Zr5O2N5 (C2/m) / r2SCAN / unscreened Drude plasma frequency ħω_p: 2.83 eV / lowest bare plasma energy over all polarisations: 1.34 eV / position of the lowest plasmon resonance: 1.37 eV / onset of interband transitions: 2.07 eV / extent of the optically clear region above the plasmon energy: 0.70 eV / αs (opaque sample): 70 %